crystal, case, method, remark, result
five-coordinate site of α-AlF3(01-12), "reaction Al* + 3 F* + 3 H2(g) → Al vacancy + AlH3(g) + 3 HF(g) at a top Al atom (originally bonded to 5 F), surface area of 1.92 nm² per cell", RPBE//r2SCAN+rVV10, r2SCAN+rVV10 missed its lab check on which materials etch, overall reaction energy per atom removed 8.04 eV
gas-phase ion-pair formation e⁻ + Ta(NtBu)(OH)2 → Ta(OH)2⁻ + NtBu⁺ (rearranged) + e⁻, -, r2SCAN-D4//ωB97X-D3(BJ), not checked against measurements, thermochemical threshold energy at 0 K 11.35 eV